Simulation summary

Y4CuSe2S (space group No. 10) by r2SCAN meta-GGA -> G-modulus 39.9 GPa, modulus of elasticity in tension 102 GPa, Poisson's ratio ν 0.28, theoretical density 5.45 g/cc, bulk modulus B 76.8 GPa, AU 1.0